DFT results

1. CaN2 (space group I4/mmm, #139), (100) slab, 5.3 Å film: GGA-PBEsol DOS near EF (about ±0.2 eV) 0.597 states/eV per atom
2. Na3SbO4 (space group P-43n, #218): PBE0@PBE calculated widest DOS gap near the Fermi level EF 4.852 eV, calculated E_gap (HOMO-LUMO) 4.852 eV
3. Si5C3Ge2 (space group Cm): MACE-MPA-0 (machine-learned potential) bulk modulus B 132 GPa
4. ordered Al0.25Ga0.75Sb (space group P-43m, #215), neutral Al_i center, 32-atom cell, from the pure elements: PET-OMAD-S (machine-learned potential) E_f 1.5 eV
5. MgGeN2 (space group P3m1, #156): PET-OMat-S (machine-learned potential) lowest optical phonon frequency at Γ (imaginary shown as negative) 143.7 1/cm
6. HfZrN2 (space group P-6m2), C substituting for N, 25% C: GGA-PBE DOS near EF (about ±0.4 eV) 0.263 states/eV per atom
7. ordered TaAs0.5P0.5 (space group P-6m2, #187), (11-20) slab, 6.6 Å film: AM05 (remark: doubtful) DOS near EF (about ±0.2 eV) 0.240 states/eV per atom
8. ordered Sb2Se0.5S1.5Te (space group Pm, #6): PET-MAD-S 1.6+D3(BJ) (machine-learned potential) V/N 28 Å³ per atom